Computed values

r2SCAN predicts that CaSc2GaO [P4/mmm] has a bulk modulus of 91 GPa.
r2SCAN predicts that Cs4AgAu3 [Pmm2] has a Drude plasma energy ħΩ_p of 0.45 eV, a root mean square (RMS) electron velocity on the Fermi surface of 2.90 ×10⁵ m/s, a ρ_0λ product of 740 ×10⁻¹⁶ Ω m², a minimum plasma frequency of 0.37 eV, a largest principal value of ω_p of 0.53 eV and a ρλ product along the best axis of 637 ×10⁻¹⁶ Ω m².
r²SCAN+rVV10 shifted to the HSE06 gap predicts that Tl2CeAg2Se4 [C2/m] has a refractive index n along [010] at λ = 589 nm of 3.62, a refractive index along the c axis at 589 nm of 3.66 and a refractive index at 589 nm normal to the bc plane of 4.09.
HSE06 gives PbCd2CoF8 [P2/m] a theoretical band gap of 4.58 eV.
r²SCAN+rVV10 gives Ca3Ce2UAs6 [C2/m] a Ca 3d projected DOS at the Fermi level (states/eV per Ca atom) of 0.013, a Ce 5d projected DOS at the Fermi level (states/eV per Ce atom) of 0.015, a Ce 4f projected DOS at the Fermi level (states/eV per Ce atom) of 5.22, a U 6d projected DOS at the Fermi level (states/eV per U atom) of 0.012, a U 5f projected DOS at the Fermi level (states/eV per U atom) of 0.055 and an As 4s projected DOS at the Fermi level (states/eV per As atom) of 0.00.
r2SCAN gives Na8PbSi6O18 [R-3m] an average Bader volume of Na of 8.4 Å^3, an average Bader volume of Pb of 13.3 Å^3, an average Bader volume of Si of 2.8 Å^3 and an average Bader volume of O of 17.1 Å^3.
r2SCAN predicts that La2NiCuCd4 [Amm2] has a La 5d projected DOS at the Fermi level (states/eV per La atom) of 0.64, a La 4f projected DOS at the Fermi level (states/eV per La atom) of 0.077, a Ni 3d projected DOS at the Fermi level (states/eV per Ni atom) of 0.30, a Cu 3d projected DOS at the Fermi level (states/eV per Cu atom) of 0.040 and a Cd 4d projected DOS at the Fermi level (states/eV per Cd atom) of 0.007.
r2SCAN predicts that FeCo3Pt [P21/m] has a closest Co–Co contact distance of 2.44 angstrom, a minimum iron–cobalt bond distance d_min of 2.45 angstrom and a minimum cobalt–platinum bond distance d_min of 2.55 angstrom.
r²SCAN+rVV10 gives BiGaSe [P3m1] an ε_1 at 633 nm of 6.6 and an optical dielectric constant (imaginary part, 633 nm) of 2.2.
r2SCAN gives LaMgPd2 [Pmmn] a minimum magnesium–palladium bond distance d_min of 2.69 angstrom and a minimum lanthanum–palladium bond distance d_min of 3.10 angstrom.
r2SCAN predicts that LaRhAu [Pmma] has a theoretical band gap of 0.00 eV.
r²SCAN+rVV10 predicts that 119Sn Mössbauer spectroscopy of Pb2SnCl8 [C2/m] has a δ(Sn) relative to CaSnO3 or SnO2 of 0.75 mm/s, a ΔE_Q(Sn) of 0.96 mm/s, a V_zz at the Sn nucleus of -11.5 ×10²¹ V/m² and an asymmetry parameter of the electric field gradient at Sn of 0.16.
r2SCAN gives TiNbPt2 [Cmmm] an average QTAIM charge of Ti of 1.38 e, an average QTAIM charge of Nb of 1.12 e and an average QTAIM charge of Pt of -1.25 e.
r2SCAN gives AuGaO2 [R-3m] an electron effective mass m* of 0.41 m_0.
r2SCAN predicts that La4N3F [Cmmm] has a ρλ product along the least favorable axis of 19.7 ×10⁻¹⁶ Ω m².
r²SCAN+rVV10 predicts that Li4Ce3Se8 [R-3m] has an energy above hull (E_hull) of 124 meV/atom, a cohesive energy of the solid of 4.33 eV atom⁻¹ and a density of 4.55 g cm⁻³.